Calculations on Pd9Ga2Te (space group P4/mmm) with DFT (r2SCAN) yield a V/N of 15 Å^3/atom.

With DFT (r2SCAN), we obtain for YFeB14 (space group Imma) a logarithmic derivative of the magnetic moment with respect to volume of 0.25 and a K of 213 GPa.

With DFT (r2SCAN), we obtain for BaRh3Cu2 (space group P6/mmm) an ε2^inter(3 eV) of 9.9 and an ε2^inter(5 eV) of 6.9.

Calculations on SrFeRuGe2 (space group I-4m2) with DFT (r2SCAN) yield an electric field gradient Vzz at Sr of -4.49 ×10²¹ V/m², a Sr quadrupolar asymmetry parameter ηQ of 0.00, a Sr quadrupolar coupling constant CQ (absolute value) of 33.1 MHz, a highest Sr NQR frequency of 5.52 MHz, an electric field gradient Vzz at Fe of -1.07 ×10²¹ V/m² and a Fe quadrupolar asymmetry parameter ηQ of 0.00.